With DFT (r2SCAN), we obtain for BaCd3Sn4P8 (P-4, #81) a net magnetization of 0.00 μ_B/atom.
Calculations on Ca3Sc2Ge3O12 (calcium scandium germanate) (Ia-3d, #230) with G₀W₀@r2SCAN (with r2SCAN's spin-orbit coupling added) yield a calculated lowest direct G₀W₀ quasiparticle gap including SOC of 6.49 eV and a calculated offset of the smallest direct gap above the band gap in G0W0 with SOC of 0.03 eV.
Calculations on AgAu2NbTe4 (P-42m, #111) (temperature: 900, bands: hse06, carriers: electrons, doping: 19) with r2SCAN's bands fitted to HSE06's (with spin-orbit coupling) yield an E_g of the adopted band structure in HSE06 with spin-orbit interaction of 1.37 eV.
With DFT (r2SCAN), we obtain for MgNbVIr3Sb3 (Cm, #8) a density of 10.53 g cm⁻³, a ΔE vs. competing phases of 5 meV per atom and an energy of cohesion of 5.26 eV per atom.
Calculations on Ti3Mn2Ni5Sb5 (Imm2, #44) with DFT (r2SCAN) yield a net magnetization of 0.65 μ_B/atom.
With r2SCAN+rVV10, we obtain for Au2SbAsTe2 (P2_1/c, #14) a calculated bandgap of 0.36 eV.
With r2SCAN+rVV10, we obtain for the (3-2-12) surface of CsTaBr6 (cesium hexabromotantalate(V)) (R-3, #148) a γ_surf of 0.19 J m-2.
With DFT (r2SCAN), we obtain for VW3 (Fm-3m) a ΔE_f of -0.09 eV per atom.
With DFT (r2SCAN), we obtain for MnAlSi (P4/nmm) (temperature: 300, grain: 20) a highest principal lattice thermal conductivity (LTC) at 300 K from an r2SCAN phonon BTE calculation of 42.39 W m⁻¹ K⁻¹, a lattice contribution to the thermal conductivity at 300 K (directional average, single isotope per element, r2SCAN + BTE) of 37.87 W m⁻¹ K⁻¹, a four-phonon contribution to the total scattering rate of heat-carrying phonons at 300 K (BTE, r2SCAN) of 6.0 %, a r2SCAN BTE mean free path Λ_50 at 50% thermal conductivity accumulation at 300 K of 33.2 nm, a lattice thermal conductivity κ_a at 300 K from r2SCAN BTE calculations of 42.39 W m⁻¹ K⁻¹ and a phonon thermal conductivity along b at 300 K from r²SCAN Boltzmann transport calculations of 42.39 W m⁻¹ K⁻¹.
Calculations on the Zr2Se2S (111) surface (Fddd, #70) with DFT (r2SCAN) yield a γ_surf of 0.61 J m-2.
With r2SCAN, over all directions, we obtain for YCrS3 (Pnma, #62) a conduction-band effective mass of 0.54 m0.
Calculations on the CaIrSi2P (100) surface (I4mm, #107) with DFT (PBEsol) yield a vacuum work function of 4.17 eV.